We ran r2SCAN+rVV10 on Cu4HfTe4 [I-42m] and found that its square root of the per-axis mean-square displacement (MSD) of Cu at 0 K is 0.051 angstrom, its square root of the per-axis mean-square displacement (MSD) of Hf at 0 K is 0.031 angstrom and its square root of the per-axis mean-square displacement (MSD) of Te at 0 K is 0.038 angstrom.